Calculated properties

Cr$_{2}$OSe (P2$_{1}$/m, No. 11) was studied in r2SCAN and HSE06, where its ε$_{inf}$ equals 7.95, its ionic contribution to the dielectric constant equals 4.29, its refractive index equals 2.82, its birefringence magnitude equals 0.109, its normal-incidence reflectance below the band gap equals 0.227 and its electronic contribution to the polarizability equals 10.2 Å³ per formula unit.

CsCd(NO2)3 (R3) was studied in hybrid DFT (HSE06), where its ε$_{inf}$ equals 2.71, its refractive index equals 1.65, its birefringence magnitude equals 0.010, its normal-incidence reflectance below the band gap equals 0.060 and its electronic contribution to the polarizability equals 14.1 Å³ per formula unit.

Cu2ZnHfS4 (I-42m) was studied in DFT (r2SCAN), where its ε$_{inf}$ equals 7.48, its ionic contribution to the dielectric constant equals 2.58, its refractive index equals 2.73, its birefringence magnitude equals 0.086, its normal-incidence reflectance below the band gap equals 0.216 and its electronic contribution to the polarizability equals 25.7 Å³ per formula unit.

Ba2Y3Si2O8F5 (Pba2) was studied in hybrid DFT (HSE06), where its ε$_{inf}$ equals 2.78, its refractive index equals 1.67, its birefringence magnitude equals 0.033, its normal-incidence reflectance below the band gap equals 0.063 and its electronic contribution to the polarizability equals 25.4 Å³ per formula unit.